Computed values

[DFT (r2SCAN)] 4H-SiC, carbon antisite on the silicon site neighboring fluorine at the carbon position (C_Si–F_C), 4H host, complex of charge -1 spanning the C site (4 Si atoms 1.88–1.90 Å away) and the Si site (4 C atoms 1.89–1.90 Å away): Bader charge of Si (mean over 2 atoms 2.9 Å from the defect's centre) = 2.07 e, Bader charge of C (mean over 2 atoms 3.2 Å from the defect's centre) = -2.75 e, Bader charge of Si (one atom 3.3 Å from the defect's centre) = 2.73 e, Bader charge of Si (mean over 2 atoms 3.5 Å from the defect's centre) = 2.73 e, Bader charge of C (mean over 2 atoms 4.0 Å from the defect's centre) = -2.76 e, Bader charge of C (mean over 2 atoms 4.2 Å from the defect's centre) = -2.75 e